Calculated properties

α-cristobalite SiO2(101) slab with 4.9 single Si–OH groups per square nanometer of surface, reaction O-SiH(NMe2)2* + H2O → O-Si(NMe2)2(OH)* + H2 (co-reactant's ligand exchange; following O-H* + SiH(NMe2)3 → O-SiH(NMe2)2* + HNMe2; the grafted Si is bonded to one O of the surface), A_cell = 1.63 nm² by RPBE//r2SCAN+rVV10 (remark: not checked against measurements; includes a rearrangement after desorption) → gaseous product desorption energy -0.81 eV
clean (001)-oriented β-Mo2N slab, etch step *NH2 + *NH → *N + NH3(g) (NH3 forming from NH2 and a neighbouring NH; once the site has reacted with 3 HBr), 1.44 nm² slab cell by r2SCAN+rVV10 (remark: not checked against measurements; its electronic state is in doubt; other bonds change too; r2SCAN+rVV10's magnetism here may be an artefact; the surface is metastable, as it has a lower form) → E_des of the gaseous product 1.18 eV